With PBEsol, we obtain for the U-Ga compound UGa₃ in Pm3̄m a magnetic moment of 0.00 μB per atom.
With PBEsol+SOC, we obtain for plutonium dioxide in I4₁/amd a magnetic moment of 1.22 μB per atom.
Calculations on sodium iron oxide (NaFeO₃) in R3̄ with r2SCAN yield a magnetic moment of 0.00 μB per atom.
With PBEsol, we obtain for YCr2Si2 in I4/mmm (-2% biaxial strain in the (001) plane) a magnetic moment of 0.00 μB per atom.
With r2SCAN+rVV10, we obtain for VPt4S6Se4 in P3m1 a magnetic moment of 0.08 μB per atom.
With vdW-DF-cx, we obtain for MoTlOF₂ in P4/mmm (remark: doubtful) a magnetic moment of 0.00 μB per atom.
Calculations on manganese nickel aluminum sulfide (Mn₂Ni₃AlS₈) in R3̄m with HISS yield a magnetic moment of 0.50 μB per atom.
Calculations on lanthanum iron oxide (La₃FeO₆) in Cmc2₁ with PBEsol yield a magnetic moment of 0.50 μB per atom.
With PBEsol+SOC, we obtain for the Cr-Cu compound CrCu₂ in I4/mmm a magnetic moment of 0.00 μB per atom.
Calculations on the Co-Ga-Al-In compound Co₃GaAl₂In in C2/m (biaxially strained by -4.5% in the (001) plane) with r2SCAN yield a magnetic moment of 0.16 μB per atom.
With r2SCAN, we obtain for Cu2MnSiSe4 in I-42m a magnetic moment of 0.62 μB per atom.
With HSE06, we obtain for strontium chromium oxide (Sr₂Cr₂O₅) in Pmmm a magnetic moment of 0.66 μB per atom.
Calculations on NaAc2FeSe6 in Fm-3m with HSE06 yield a magnetic moment of 0.32 μB per atom.
With PBEsol, we obtain for Ti2FeCo in P4/mmm a magnetic moment of 0.17 μB per atom.
With r2SCAN, we obtain for Dy₂O₂Se in P3̄m1 a magnetic moment of 2.00 μB per atom.
Calculations on Mg₆FeS₆O₂ in I4/mmm with HSE06 yield a magnetic moment of 0.13 μB per atom.
Calculations on Cs2CrF5 in P4/mmm with r2SCAN yield a magnetic moment of 0.00 μB per atom.
Calculations on rubidium rhodium oxide (Rb₃RhO₄) in I4/mmm (uniaxially strained by -3% along [100], zero transverse strain) with r2SCAN yield a magnetic moment of 0.25 μB per atom.
With LDA, we obtain for BiCrBr6 in C2 a magnetic moment of 0.38 μB per atom.
With PBEsol, we obtain for ZrNb2CrC4 in R3m a magnetic moment of 0.20 μB per atom.
Calculations on rubidium hexafluoroiridate(V) in R3̄m with mBJ yield a magnetic moment of 0.25 μB per atom.
With HSE06+D3, we obtain for C6H16CoN10O8 in P-1 (+1.2% biaxial strain in the (001) plane) a magnetic moment of 0.07 μB per atom.
With r2SCAN, we obtain for hafnium molybdenum chromium nitride (HfMo₂CrN₄) in P6̄m2 (P6̄m2-ordered, unlike-pair fraction 14%) a magnetic moment of 0.35 μB per atom.
Calculations on hcp iron in P6₃/mmc (up-up-down magnetic order) with WC yield a magnetic moment of 0.00 μB per atom. Measurements on Fe (Im-3m) find a saturation moment per atom of 2.2 μB (bulk).